Q: What does r2SCAN+rVV10 give for MoTeCl₃O₂F₃ in #8?
A: The ρ<sub>calc</sub> is 3.79 g/cm³, the energy above the convex hull of competing phases is 41 meV per atom and the crystal binding energy relative to isolated atoms is 3.85 eV atom⁻¹.

Q: What does r2SCAN give for Sr<sub>6</sub>YAl(BO<sub>3</sub>)<sub>6</sub> in R-3, #148?
A: The volume is 12 Å³ per atom.